| compound | symmetry | theory | result | experiment |
|---|---|---|---|---|
| HgO | P3221 | PBEsol | long-wavelength refractive index n∞ averaged over polarisation directions 2.445 | HgO (montroydite, orthorhombic, Pnma): refractive index = 2.5 (at 589 nm, single value) |
| Ba2SF2 | P-3m1 | PBEsol | long-wavelength refractive index n∞ averaged over polarisation directions 1.852; ne − no -0.066 | - |